First-principles data

AlH3(N(CH3)3) adsorbed on Al-terminated D023-ZrAl3(110); rev-vdW-DF2 (remark: this method missed its lab check on binding energies; some starts fell apart, so it may be short-lived); free energy of adsorption with harmonic vibrational contributions at 200 °C and 10 Pa: -0.40 eV; free energy of adsorption with harmonic vibrational contributions at 300 °C and 10 Pa: -0.13 eV; free energy of adsorption with harmonic vibrational contributions at 400 °C and 10 Pa: 0.14 eV
CH₃NH₂ surface species on a Ni₂Al₃(101̄1) slab with aluminum termination; optB88-vdW//rev-vdW-DF2 (remark: the same calculation in rev-vdW-DF2 missed its lab check on binding energies); free energy of adsorption with harmonic vibrational contributions at 200 °C and 10 Pa: -0.08 eV; free energy of adsorption with harmonic vibrational contributions at 300 °C and 10 Pa: 0.17 eV; free energy of adsorption with harmonic vibrational contributions at 400 °C and 10 Pa: 0.41 eV